Simulation summary

r2SCAN predicts that SrBi2ZrO6 in R3 has a calculated minimum direct band gap with spin-orbit coupling of 2.90 eV.

r2SCAN predicts that CaCu4Al2 in I4/mmm has a density of electronic states at ε_F of 0.30 per eV per atom.

r2SCAN predicts that Zr4Ti2In3C3 in C2/c has a Zr-4d N(E_F) per eV per Zr atom of 0.39, a Ti-3d N(E_F) per eV per Ti atom of 0.54, an In-5s N(E_F) per eV per In atom of 0.029, an In-5p N(E_F) per eV per In atom of 0.11 and a C-2p N(E_F) per eV per C atom of 0.026.

r2SCAN+rVV10 gives Rb2OsCl5F in I4mm a volume per atom of 25.7 Å^3/atom.

r2SCAN predicts that Sr2CaBN3 in P4/mmm has an energy above the ground-state hull of 18 meV atom⁻¹, an E_coh of 4.89 eV atom⁻¹ and a theoretical density of 3.85 g cm⁻³.

r2SCAN+rVV10 predicts that Rb2Ce2S5 in Cmce has a second-order elastic constant C11 of 76.3 GPa, a second-order elastic constant C12 of 17.8 GPa, a second-order elastic constant C13 of 18.0 GPa, a second-order elastic constant C22 of 85.1 GPa, a second-order elastic constant C23 of 50.8 GPa and a second-order elastic constant C33 of 84.9 GPa.

r2SCAN gives AuCu3-type UTl3 a n(Tl 6p) per atom summed over filled states of 1.7 and a Tl 6p-band center vs. E_F (occupied states) of -2.71 eV.

r2SCAN predicts that SmCu4Ag in F-43m has a volume per atom of 15.2 Å^3/atom.

r2SCAN gives Na3HfF7 in Cm a first-neighbor distance r(Hf–F) of 2.04 Å and a first-neighbor distance r(Na–F) of 2.24 Å.

r2SCAN+rVV10 shifted to the HSE06 gap gives Sc2TeS2 in Immm a refractive index in the long-wavelength limit of 2.87, a high-frequency relative permittivity of 8.26, a real part of the complex refractive index at 589 nm of 3.66, a static electronic birefringence of 0.398, a Δn at 589 nm of 0.867 and a threshold energy for direct absorption of 1 per micrometer of 2.12 eV.

r2SCAN gives SrCd2 in Imma a second-order elastic constant C11 of 79.6 GPa, a second-order elastic constant C12 of 12.7 GPa, a second-order elastic constant C13 of 28.7 GPa, a second-order elastic constant C22 of 58.2 GPa, a second-order elastic constant C23 of 25.2 GPa and a second-order elastic constant C33 of 54.3 GPa.

r2SCAN+rVV10 predicts that KBr·H2O in Pmma has a density-of-states mass m_d* for holes of 4.4 m0, an effective density of states for holes at T = 300 K of 2.3e+20 cm⁻³ and an energy spacing of the two uppermost valence bands of 0.03 eV.

r2SCAN gives LaAgAu in P-6m2 a ⟨V_Bader⟩(La) of 22.6 Å³, a ⟨V_Bader⟩(Ag) of 23.3 Å³ and a ⟨V_Bader⟩(Au) of 27.5 Å³.

r2SCAN+rVV10 gives (H3O)SbBr6·2H2O in P2_1/c an enthalpy of formation of -0.81 eV atom⁻¹.

r2SCAN predicts that Nb12IrAu3 in Pmmm has a ⟨V_Bader⟩(Nb) of 15.8 Å³, a ⟨V_Bader⟩(Ir) of 23.6 Å³ and a ⟨V_Bader⟩(Au) of 22.8 Å³.

r2SCAN predicts that Zr3Pd3Zn2Al in Amm2 has a ρλ along the worst axis of 40.1 ×10⁻¹⁶ Ω m².

r2SCAN gives ZrVB2 in Amm2 (remark: metallic, and in good metals electrons carry most of the heat) a B/G of 1.26, a longitudinal sound velocity of 8.29 km/s, a transverse acoustic velocity of 5.15 km/s, an average sound velocity of 5.67 km/s, a Θ_D of 751 K and a minimum lattice contribution to the thermal conductivity of 2.0 W/mK.

r2SCAN predicts that β-Y2NCl3 has a bulk modulus B of 27 GPa.

HSE06 gives C16H12N2 in P2_1/c a calculated E_g of 4.48 eV.

r2SCAN predicts that MnFe2Pt in I4/mmm has an electric field gradient (EFG) V_zz at manganese nuclei of 0.66 ×10²¹ V/m², a Mn quadrupolar asymmetry parameter η_Q of 0.00, a magnitude of C_Q(Mn) of 5.25 MHz, a highest pure quadrupole resonance frequency of manganese of 1.58 MHz, an electric field gradient (EFG) V_zz at iron nuclei of 4.60 ×10²¹ V/m² and a Fe quadrupolar asymmetry parameter η_Q of 0.00.

r2SCAN+rVV10 gives CsRb2Bi2Cl9 in P-3m1 an electric field gradient (EFG) V_zz at cesium nuclei of -0.33 ×10²¹ V/m², a Cs quadrupolar asymmetry parameter η_Q of 0.00, a magnitude of C_Q(Cs) of 0.027 MHz, a highest pure quadrupole resonance frequency of cesium of 0.006 MHz, an electric field gradient (EFG) V_zz at rubidium nuclei of 0.48 ×10²¹ V/m² and a Rb quadrupolar asymmetry parameter η_Q of 0.00.

r2SCAN+rVV10 gives NH4NbO(C2O4)2·4H2O in P2_1/m an electron m* at 3° relative to [101] of 7.5 m0 and an effective electron mass in the b direction of 14 m0.

r2SCAN shifted to the HSE06 gap predicts that LaMo2O7F in P2/c has a refractive index at 589 nm for light polarized at 4° to a of 1.99, a refractive index at 589 nm nearly normal to the ab plane of 2.02 and an index of refraction along b at a wavelength of 589 nm of 2.02.

r2SCAN gives TiNi4Ge in C2/m a n(Ti 3d) per atom summed over filled states of 3.0, a Ti 3d-band center vs. E_F (occupied states) of -2.56 eV, a n(Ni 3d) per atom summed over filled states of 8.9, a Ni 3d-band center vs. E_F (occupied states) of -2.06 eV, a n(Ge 4s) per atom summed over filled states of 1.4 and a Ge 4s-band center vs. E_F (occupied states) of -10.08 eV.

r2SCAN+rVV10 gives C7H6S5 in P-1 a second-order elastic constant C11 of 26.1 GPa, a second-order elastic constant C12 of 3.0 GPa, a second-order elastic constant C13 of 2.5 GPa, a second-order elastic constant C22 of 20.1 GPa, a second-order elastic constant C23 of 11.0 GPa and a second-order elastic constant C33 of 24.9 GPa.

r2SCAN gives V4GeSiN2 in P-6m2 an unscreened Drude plasma energy of 3.34 eV, a minimum unscreened plasma energy over polarizations of 2.49 eV, a first (lowest) plasmon energy of 17.17 eV, a −Re(ε)/Im(ε) at a wavelength of 633 nm of 0.36, a solar absorptivity of the opaque material of 39 % and a luminous transmittance T_lum for a 10 nm thin film of 30 %.

r2SCAN+rVV10 predicts that Lu2PoS2 in Immm has an electron effective mass of 0.58 m0.

r2SCAN gives K3InO3 in P-1 an electric field gradient (EFG) V_zz at indium nuclei of 16.5 ×10²¹ V/m², an In quadrupolar asymmetry parameter η_Q of 0.65, a magnitude of C_Q(In) of 308 MHz and a highest pure quadrupole resonance frequency of indium of 49.5 MHz.

r2SCAN gives Sc2TiB6 in P6/mmm a calculated E_g of 0.00 eV.

r2SCAN gives Ca3Y5 in P4/mmm a ρλ along the worst axis of 638 ×10⁻¹⁶ Ω m².

r2SCAN gives KPuO2 in P6_3/mmc a magnetic moment of 1.25 Bohr magnetons per atom.

r2SCAN+rVV10 gives KNp2Br6 in C2/m an electron effective mass along the a axis of 7.0 m0.